Calculated properties

1. ordered Hg₀.₈Zn₀.₂S (R3m): MACE-MPA-0 (machine-learned potential) average volume per atom 25.7 Å3/atom
2. SrCaZnN₂ (Cmcm): DFT (PBEsol) (remark: doubtful) directionally averaged hole effective mass (harmonic mean) 0.788 m₀
3. Li₇Ag₂N₃ (R-3m): DFT (PBE) Hill-averaged shear modulus G_H 37.93 GPa, VRH Young's modulus 94.85 GPa, elastic stiffness coefficient c11 111.4 GPa, elastic stiffness coefficient c12 29.83 GPa, elastic stiffness coefficient c13 21.79 GPa, elastic stiffness coefficient c33 220.9 GPa
4. ordered Ga₀.₈Al₀.₂Sb (Imm2), (100)-oriented surface, 4.3 Å thick film: PBEsol+D3 VBM depth below vacuum 4.94 eV
5. KInTe₂ (I4/mcm), (101)-oriented surface, 5.7 Å thick film: rSCAN calculated bandgap energy 2.09 eV
6. C (carbon) (R-3m), sheet, 3 monolayers: rVV10 energy of cleavage 0.42 J m-2
7. W₂MoS₃Se₃ (Cm), sheet, 1L: PBE+D3(BJ) nearest-neighbor distance averaged over all atoms 2.449 angstrom, z_max − z_min of the atomic positions 3.438 angstrom, unit-cell parameter a 3.220 angstrom, unit-cell edge length b 16.72 angstrom
8. MoSSe (P6₃mc): DFT-LDA average volume per atom 18.1 Å3/atom
9. MgO (magnesium oxide) (Fm-3m), In replacing Mg (InMg), substitution level 1/16: WC (remark: doubtful: it includes the strain energy of another functional's geometry) substitution energy E_sub 5.44 eV
10. Cs2NaLiSiO4 (P1): DFT (PBE) (remark: doubtful) directionally averaged hole effective mass (harmonic mean) 6.223 m₀
11. TiC (titanium carbide), (001) film, thickness of about 13 Å, with substitution of the outermost Ti by Nb: DFT (PBE) electron work function 3.51 eV
12. Si₃Ge₂C₃ (Cmm2), P replacing Si (PSi) (next to 3 C and 1 Si), dopant: P, 16.7%: DFT (PBE) unit-cell parameter a 6.692 angstrom, unit-cell edge length b 6.762 angstrom, length of lattice vector c 4.781 angstrom, average of the 4 shortest interatomic distances from the doping site 1.993 angstrom, ΔV_atom/V_atom -0.784 %
13. WSSe (P-3m1), sheet, 2 layers: DFT-LDA electron affinity (EA) 3.68 eV
14. PbSnSeTe (R3m), (11-20)-oriented surface, 4.5 Å thick film: PBE0@PBE VBM depth below vacuum 5.42 eV
15. orthorhombic barium bromide (Pnma), (001)-oriented surface, 4.9 Å thick film: DFT (PBEsol) calculated bandgap energy 4.99 eV
16. RuCuAl₄ (P4/nmm), (100)-oriented surface, 4.1 Å thick film: PBE+rVV10L (remark: doubtful: it includes the strain energy of another functional's geometry) surface energy σ 1.48 J m-2